compound	space group	functional	result
V6Ge2P	P-62m	DFT (r2SCAN)	ε2 at 3 eV excluding the intraband (Drude) term 17; ε2 at 5 eV excluding the intraband (Drude) term 8.2
Ca2PtGe	Amm2	DFT (r2SCAN)	ε2 at 3 eV excluding the intraband (Drude) term 9.1; ε2 at 5 eV excluding the intraband (Drude) term 6.0
CaCu2Si	Cmcm	DFT (r2SCAN)	ε2 at 3 eV excluding the intraband (Drude) term 9.9; ε2 at 5 eV excluding the intraband (Drude) term 5.2
La3Zn9Ga2	Immm	DFT (r2SCAN)	ε2 at 0.5 eV excluding the intraband (Drude) term 84; ε2 at 0.75 eV excluding the intraband (Drude) term 66; ε2 at 1 eV excluding the intraband (Drude) term 44; ε2 at 1.25 eV excluding the intraband (Drude) term 38; ε2 at 1.5 eV excluding the intraband (Drude) term 31; ε2 at 2 eV excluding the intraband (Drude) term 24
Hf2InN	R-3m	DFT (r2SCAN)	ε2 at 3 eV excluding the intraband (Drude) term 15; ε2 at 5 eV excluding the intraband (Drude) term 5.7
Ti2AgN	Pmmn	DFT (r2SCAN)	ε2 at 3 eV excluding the intraband (Drude) term 13; ε2 at 5 eV excluding the intraband (Drude) term 7.9
La2Ni4Ge3Sb	P-4m2	DFT (r2SCAN)	ε2 at 3 eV excluding the intraband (Drude) term 9.9; ε2 at 5 eV excluding the intraband (Drude) term 9.4
Zr6Os7Al16	Fm-3m	DFT (r2SCAN)	ε2 at 0.5 eV excluding the intraband (Drude) term 95; ε2 at 0.75 eV excluding the intraband (Drude) term 78; ε2 at 1 eV excluding the intraband (Drude) term 43; ε2 at 1.25 eV excluding the intraband (Drude) term 28; ε2 at 1.5 eV excluding the intraband (Drude) term 19; ε2 at 2 eV excluding the intraband (Drude) term 19
LaZn2	Imma	DFT (r2SCAN)	ε2 at 0.5 eV excluding the intraband (Drude) term 53; ε2 at 0.75 eV excluding the intraband (Drude) term 49; ε2 at 1 eV excluding the intraband (Drude) term 37; ε2 at 1.25 eV excluding the intraband (Drude) term 28; ε2 at 1.5 eV excluding the intraband (Drude) term 29; ε2 at 2 eV excluding the intraband (Drude) term 23
Ca5Al2	R-3m	DFT (r2SCAN)	ε2 at 3 eV excluding the intraband (Drude) term 6.0; ε2 at 5 eV excluding the intraband (Drude) term 3.2
NbIr3Ga2	P4/mmm	DFT (r2SCAN)	ε2 at 0.5 eV excluding the intraband (Drude) term 18; ε2 at 0.75 eV excluding the intraband (Drude) term 13; ε2 at 1 eV excluding the intraband (Drude) term 9.1; ε2 at 1.25 eV excluding the intraband (Drude) term 9.1; ε2 at 1.5 eV excluding the intraband (Drude) term 16; ε2 at 2 eV excluding the intraband (Drude) term 24
MgHfNiPt	F-43m	DFT (r2SCAN)	ε2 at 3 eV excluding the intraband (Drude) term 10; ε2 at 5 eV excluding the intraband (Drude) term 9.3
Sr2IrC	Immm	r²SCAN+rVV10	ε2 at 0.5 eV excluding the intraband (Drude) term 9.1; ε2 at 0.75 eV excluding the intraband (Drude) term 8.9; ε2 at 1 eV excluding the intraband (Drude) term 13; ε2 at 1.25 eV excluding the intraband (Drude) term 9.0; ε2 at 1.5 eV excluding the intraband (Drude) term 6.2; ε2 at 2 eV excluding the intraband (Drude) term 4.5
CoPt4	I4/mmm	DFT (r2SCAN)	ε2 at 3 eV excluding the intraband (Drude) term 13; ε2 at 5 eV excluding the intraband (Drude) term 5.5
LaNi2Ir	R-3m	DFT (r2SCAN)	ε2 at 0.5 eV excluding the intraband (Drude) term 41; ε2 at 0.75 eV excluding the intraband (Drude) term 38; ε2 at 1 eV excluding the intraband (Drude) term 27; ε2 at 1.25 eV excluding the intraband (Drude) term 39; ε2 at 1.5 eV excluding the intraband (Drude) term 35; ε2 at 2 eV excluding the intraband (Drude) term 22
Hf2Se3	P2_1/m	DFT (r2SCAN)	ε2 at 0.5 eV excluding the intraband (Drude) term 38; ε2 at 0.75 eV excluding the intraband (Drude) term 33; ε2 at 1 eV excluding the intraband (Drude) term 30; ε2 at 1.25 eV excluding the intraband (Drude) term 18; ε2 at 1.5 eV excluding the intraband (Drude) term 8.3; ε2 at 2 eV excluding the intraband (Drude) term 3.9
Nb2Pd9Te	P4/mmm	DFT (r2SCAN)	ε2 at 3 eV excluding the intraband (Drude) term 25; ε2 at 5 eV excluding the intraband (Drude) term 8.1
Lu2Ni12P7	P-6	DFT (r2SCAN)	ε2 at 3 eV excluding the intraband (Drude) term 11; ε2 at 5 eV excluding the intraband (Drude) term 7.2
TiNb5Rh6	Immm	DFT (r2SCAN)	ε2 at 0.5 eV excluding the intraband (Drude) term 79; ε2 at 0.75 eV excluding the intraband (Drude) term 71; ε2 at 1 eV excluding the intraband (Drude) term 60; ε2 at 1.25 eV excluding the intraband (Drude) term 54; ε2 at 1.5 eV excluding the intraband (Drude) term 44; ε2 at 2 eV excluding the intraband (Drude) term 28
Sc5Ga3	P6_3/mcm	DFT (r2SCAN)	ε2 at 3 eV excluding the intraband (Drude) term 8.6; ε2 at 5 eV excluding the intraband (Drude) term 10
TbPd2Ge	Pnma	DFT (r2SCAN)	ε2 at 3 eV excluding the intraband (Drude) term 12; ε2 at 5 eV excluding the intraband (Drude) term 7.6
Y6Ru5Ga	Immm	DFT (r2SCAN)	ε2 at 3 eV excluding the intraband (Drude) term 12; ε2 at 5 eV excluding the intraband (Drude) term 9.6
Hf2TaAg	P4/mmm	DFT (r2SCAN)	ε2 at 0.5 eV excluding the intraband (Drude) term 68; ε2 at 0.75 eV excluding the intraband (Drude) term 58; ε2 at 1 eV excluding the intraband (Drude) term 41; ε2 at 1.25 eV excluding the intraband (Drude) term 30; ε2 at 1.5 eV excluding the intraband (Drude) term 29; ε2 at 2 eV excluding the intraband (Drude) term 28
MgRh4B4	P4_2/nmc	DFT (r2SCAN)	ε2 at 3 eV excluding the intraband (Drude) term 16; ε2 at 5 eV excluding the intraband (Drude) term 7.0